DFT results

Co4ZnGe6 (I-42m) | r²SCAN | shortest Co–Ge bond length 2.28 angstrom | shortest Co–Zn bond length 2.77 angstrom
CaSe2O6 (P2_1/c) | r²SCAN | shortest Se–O bond length 1.62 angstrom | shortest Ca–O bond length 2.28 angstrom
Cu2ZnNiTe4 (I-42m) | r2SCAN+rVV10 | shortest Ni–Te bond length 2.46 angstrom | shortest Cu–Te bond length 2.53 angstrom | shortest Zn–Te bond length 2.62 angstrom
Rb6AuBr2Cl3 (C2/m) | r2SCAN+rVV10 | shortest Rb–Cl bond length 3.28 angstrom | shortest Rb–Br bond length 3.40 angstrom | shortest Rb–Au bond length 3.41 angstrom